With DFT-PBEsol, we obtain for a sheet of Na2ReIBr5 a largest single-site spin moment (m_max) of 2.159 μ_B.
Calculations on MnCo2O6 (C2/m) with PBE+D3(BJ) yield a N(E) within ~0.2 eV of EF of 0.741 states/eV per atom, a near-EF spin polarization of -34.18 % and a largest single-site spin moment (m_max) of 2.658 μ_B.
Calculations on In6P4SbAs (Pm) with DFT-PBEsol yield a mass per unit volume of 5.123 g/cm^3, a mean nearest-neighbour distance of 2.573 angstrom, a lattice constant a of 7.378 angstrom, a unit cell dimension b of 4.252 angstrom, a cell length c of 10.43 angstrom and a lattice parameter β (conventional cell) of 90.03 °.
With HSE06@PBE, we obtain for the (11-20) surface of MgCdS2 (P3m1) (10.2 Å film) a theoretical minimum vertical band gap of 3.316 eV.
Calculations on the neutral point defect V_{O} (site 1 of 3) in beta-K2SO4-type barium orthosilicate (28-atom cell) with DFT-PBEsol yield an average outward displacement of the defect's nearest neighbors of -0.147 angstrom and a greatest distance moved by any host atom of 0.155 angstrom.
With DFT-PBE, we obtain for the (11-20) surface of Ti2PBr (P-6m2) (10.1 Å film) a N(E) within ~0.2 eV of EF of 0.857 states/eV per atom.
Calculations on the (10-10) surface of Pt2Al3 (P-3m1) (14.6 Å film) with vdW-DF-cx (remark: doubtful: it includes the strain energy of another functional's geometry) yield a γ_surf of 2.2 J m-2.
Calculations on a sheet of InGaTe2 (P6_3mc) (3 layers) with HSE03 yield a theoretical electronic band gap of 0.9 eV.
With DFT-PBE, we obtain for the (001) surface of MgTiN2 (Pnma) (10.7 Å film) a mean nearest-neighbour distance of 1.963 angstrom, a film thickness (nucleus to nucleus) of 8.987 angstrom and a shortest interatomic distance d_min of 1.814 angstrom.
Calculations on the point defect Hf_{Ti} (site 1 of 2) in Ti2IrPtSi4 (Pm) (under +1.5% of biaxial strain in the (100) plane (on the ordered crystal's own axes), 12.5% Hf) with DFT (LDA) yield a N(E) within ~0.4 eV of EF of 0.468 states/eV per atom.
With DFT-PBE, we obtain for Nb2CN (Pmmn) a N(E) within ~0.2 eV of EF of 0.413 states/eV per atom.
Calculations on the (11-20) facet of CdZnSeTe (P3m1) (8.6 Å film) with HSE06@PBE yield an ionization potential of 6.1 eV.
With RPBE, we obtain for HfZrW4 (F-43m) (remark: doubtful: it includes the strain energy of another functional's geometry) a heat of formation of -0.2 eV per atom.
Calculations on the (11-20) surface of MgZnSSe (P3m1) (4.0 Å film) with HSE06@PBE yield a theoretical minimum vertical band gap of 4.107 eV.
Calculations on the point defect Cd_{Al} (site 2 of 2) in ScInAl4N6 (Cm) (8.33% Cd) with DFT (LDA) yield a M_tot per cell of 0.999 μ_B and a largest single-site spin moment (m_max) of 0.336 μ_B.
Calculations on a sheet of ZrSnS4 (P2/m) (1 layer) with HSE03 yield a theoretical electronic band gap of 0.9 eV.